## amorphous Al2O3 bearing 7.2 OH groups per square nanometer, O atom (bonded to H and C, and to Al of the surface) of intact adsorbed iPrOH, θ = 0.90 nm⁻²
r2SCAN+rVV10 results
remark: one small patch, and a learned potential made the glass; the surface is metastable, as it has a lower form
O–H bond length: 0.97 Å
O–C bond length: 1.47 Å
distance from adsorbate O to the bonded surface Al atom: 1.97 Å
z − z(top heavy atom of the adsorbate-free surface): -0.1 Å

## α-cristobalite SiO2(101) slab with single (Q3) silanols at a coverage of 4.9 nm⁻², surface O atom (bonded to H and Si, and to Hf of the adsorbate; level with the adsorbate-free surface's top heavy atom) beside the adsorbed product of the step Hf-O-H* + SiCl4 → Hf-O-SiCl3* + HCl (earlier: HfCl4 binds at O-H and loses Cl as HCl, then H2O replaces the grafted group's Cl with OH, releasing HCl (three times)), θ = 0.61 nm⁻²
r2SCAN+rVV10 results
remark: the product may have lower forms
O–H bond length: 0.97 Å
O–Si bond length: 1.67 Å
d(O–Hf_ads): 2.35 Å